Simulation summary

Q: What does rSCAN give for CuAgAl$_2$STe$_3$ [P1, triclinic] (remark: doubtful: it includes the strain energy of another functional's geometry)?
A: The ΔH$_f$ is -0.5 eV/atom.

Task: estimate the mBEEF result for La$_2$CuZn$_4$Al$_3$ [P$\bar{4}$m2, tetragonal] (remark: doubtful: it includes the strain energy of another functional's geometry).
Answer: ΔH$_f$ -0.4 eV/atom

Task: estimate the SevenNet-l3i5 (machine-learned potential) result for Pd$_4$AgHg$_2$ [Immm, orthorhombic].
Answer: ΔH$_f$ -0.2 eV/atom

Q: What does MACE-MPA-0 (machine-learned potential) give for AlBi2Se4 [Pbam]?
A: The ΔH$_f$ is -0.5 eV/atom.